Calculated properties

[HSE06] ZnCd4Se2S2Te (C2) (remark: doubtful: it includes the strain energy of another functional's geometry): ΔH_mix relative to Cd4ZnS4Te (Imm2) and Cd4ZnSe4Te (Imm2) = 2.531 meV/atom